Experiment gives TlAgS2 (phase not stated) a band gap of 1.1 eV. We ran HSE on tetragonal TlAgS₂ in I4̄m2 and found that its calculated bandgap energy is 0.12 eV. We ran r2SCAN+U on triclinic YMnBO₅ in P1̄ and found that its maximum local moment m_max is 2.44 μ_B, its spontaneous magnetization is 0.00 T and its lowest energy among non-FM spin configurations, referenced to FM is -29.5 meV per magnetic atom. When monoclinic In₂TeSe₄ in C2 is calculated with r2SCAN+rVV10, the V/N is 28.9 A^3/atom. When triclinic Be₄Si₂BPN₈ in P1 is calculated with r²SCAN, the density is 3.28 g/cm3, the E_compound − E_competing phases is 44 meV per atom and the cohesive energy is 5.79 eV/atom.